Calculated properties

Compound & Space group & Case & Theory & Result & expt. \\
\hline
YB6 & Pm-3m & (100) surface & DFT (r2SCAN) & E_vac − E_F 4.51 eV & YB6 (Pm-3m): work function = 2.22 eV (extrapolated to 0 K; increases linearly with temperature, thermionic emission) \\
tetragonal Heusler FeRh2Sn & - & - & DFT (r2SCAN) & E_form -0.38 eV/atom & - \\
ErN2Nb & R-3m, no. 166 & - & DFT (r2SCAN) & incompressibility 253 GPa & - \\
Ag8GeS6 & Pna21 & - & hybrid DFT (HSE06) & calculated band gap 1.53 eV & band gap = 1.39 eV (single crystal, photocurrent quantum yield spectra) \\
LaN4Zr5(100) slab & C2/m, no. 12 & - & DFT (r2SCAN) & γ_surf 1.15 J/m^2 & - \\
Cd2SeS & P-4m2 & - & DFT (r2SCAN) & E_form -0.78 eV/atom & - \\
Ni15Sn4V(115) slab & P4/mmm, no. 123 & no spin & DFT (r2SCAN) & γ_surf 1.69 J/m^2 & - \\
C49 titanium disilicide & Cmcm, no. 63 & elements: metals & DFT (LDA) & lowest antisite pair formation energy 4.06 eV & - \\
AsDy2FeO7 & Imma, no. 74 & - & r²SCAN+U & free energy of adsorption ΔG_ads of OH 1.48 eV; O₂ evolution overvoltage 0.99 V; free energy change from *OH to *O 2.22 eV & - \\
AuLaS2 & Pnnm, no. 58 & - & DFT (r2SCAN) & theoretical density 6.45 g/cm3; energy relative to the most stable decomposition products 14 meV/atom; crystal binding energy relative to isolated atoms 4.92 eV/atom & - \\
high-temperature clinoenstatite (magnesium metasilicate) & - & - & DFT (r2SCAN) & elongation of the Wulff polyhedron 1.34; equilibrium morphology flatness 1.14; area fraction of the dominant facet family in the Wulff shape 56 %; average surface energy γ_avg of the Wulff particle 1.27 J/m^2; energy of formation for a particle 5 nanometres in size -2.953 eV/atom; sphericity of the Wulff shape 0.887 & - \\
Ga2MgN4Pb & I-42m, no. 121 & - & DFT (r2SCAN) & magnetic moment 0.00 μB per atom & - \\
BaNaO3Tl & Cmcm, no. 63 & - & DFT (r2SCAN) & magnetic moment 0.00 μB per atom & - \\
BaTaO2N & P4/mmm & (201) surface & DFT (r2SCAN) & ionization energy 4.54 eV & - \\
Nb3Te & Pm-3n, no. 223 & - & DFT (r2SCAN) & incompressibility 177 GPa & - \\
AsGe2P3Zn2 & C2, no. 5 & - & HSE06 with spin-orbit coupling where it matters, averaged at 300 K, over all directions & avg. m_h* at the HSE06 level 0.41 m₀ & - \\